Calculated properties

Crystal; Symmetry; Case; Functional; Remark; Result
Ca3MgSe4; Pm-3m; -; PBEsol; -; average volume per atom 24.2 Å3/atom
cubic double perovskite WZnBa2O6; -; -; LDA; -; calculated bandgap 2.90 eV
SnCuZr; P63mc; +1.5% (0001) biaxial strain; r2SCAN; -; "unit cell dimension a 4.521 Å; unit-cell edge length c 6.476 Å; density ρ 7.923 g/cm^3; avg. NN distance r_NN 2.725 Å; minimum first-shell distance around Cu 2.649 Å; longest Cu–neighbour distance in the first coordination sphere 2.876 Å"
ordered GaAs0.4Sb0.6; R3m; -; HISS; doubtful; calculated minimum direct band gap 0.330 eV
SO3; P21/c; +3% (010) biaxial strain; r2SCAN+D3(BJ); without LO-TO splitting; maximum zone-center phonon frequency (no LO-TO splitting) 1524 cm⁻¹
TlK2CsCl4; P2/m; +2.4% (001) biaxial strain; PBEsol; -; calculated minimum direct band gap 4.056 eV
Hf3Se4Te2; C2/m; -3% (100) biaxial strain; rVV10; -; lowest optical phonon frequency at Γ (imaginary shown as negative) 46.44 cm⁻¹
Mo3Te5Se; R3; -; rMS-RPBEl; -; electron effective mass m* 1.77 mₑ
Hf2CSb; P63/mmc; -; HSE06; doubtful: it includes the strain energy of another functional's geometry; formation energy -0.85 eV/atom
CdY2PbO6; R3; on the lattice of CdBi2PbO6; SCAN+rVV10; -; calculated bandgap 1.59 eV
ordered NaIn0.5Ga0.5Se2; I-4; -; PET-OMAD-S (machine-learned potential); -; formation energy -0.79 eV/atom
PtAg2Cu3; P-6m2; -; r2SCAN; -; average volume per atom 14.2 Å3/atom
ScMg6Ca; P-6m2; -; PBEsol; -; bulk modulus 38 GPa
La2ZnIn; Pmm2; -; r2SCAN+rVV10; -; average volume per atom 27.4 Å3/atom
VGeO4; I-4; -; PBEsol+SOC; -; "DOS within ~0.2 eV of E_F 0.437 states/eV per atom; highest spin moment of any atom 0.901 μB; maximum absolute local orbital moment 0.040 μB"
Ca3SeC3; Cmmm; [010] axis strained uniaxially by +1%; r2SCAN; -; "strain energy 1.054 meV/atom; uniaxial stress σ (positive in tension) 1.595 GPa"
D022 Ni3V; I4/mmm; -; r2SCAN; -; "avg. Fermi velocity v_F 2.907 10⁵ m/s; orientationally averaged unscreened plasma frequency 3.913 eV; basal-plane Drude plasma energy ħω_p 3.898 eV; c-axis Drude plasma frequency 3.943 eV; bulk resistivity × MFP, directional mean 12.08 10⁻¹⁶ Ω m²; ρλ perpendicular to the c-axis 12.49 10⁻¹⁶ Ω m²"
Ru5Nb; P-62m; -; PBEsol; -; "elastic tensor component C33 596.6 GPa; elastic tensor component C44 165.2 GPa; orientationally averaged unscreened plasma frequency 5.193 eV; basal-plane Drude plasma energy ħω_p 4.780 eV; c-axis Drude plasma frequency 5.932 eV; bulk resistivity × MFP, directional mean 7.357 10⁻¹⁶ Ω m²"
PbSnSSe; Cm; -; AK13; -; electron effective mass m* 0.24 mₑ
MgHfIrAl; F-43m; -; PBEsol; -; "lowest optical phonon frequency at Γ (imaginary shown as negative) 139.2 cm⁻¹; ε_∞ (isotropic average) 18.04; strong-absorption edge at α = 10 × 10⁴ cm⁻¹ 1.735 eV; R at 589 nm 47.68 %; n(589 nm) 4.920; optical extinction coefficient at a wavelength of 589 nm 1.602"
AlZnTi2; P4/mmm; -; PBEsol; -; "bulk resistivity × MFP, directional mean 9.928 10⁻¹⁶ Ω m²; ρλ perpendicular to the c-axis 8.094 10⁻¹⁶ Ω m²; ρλ product along [001] 18.16 10⁻¹⁶ Ω m²; ν_VRH 0.279; longitudinal sound speed in the polycrystalline material 6.331 km/s; S-wave velocity of the polycrystalline material 3.507 km/s"
Ru2WSi; P4/mmm; -; r2SCAN; -; average volume per atom 13.5 Å3/atom
Al3Rh2Mn; P4/mmm; in the unit cell of MnCo2Al3; r2SCAN; -; lowest optical phonon frequency at Γ (imaginary shown as negative) 142.1 cm⁻¹
VSi; Pnma; -; PBEsol; -; lowest optical phonon frequency at Γ (imaginary shown as negative) 191.9 cm⁻¹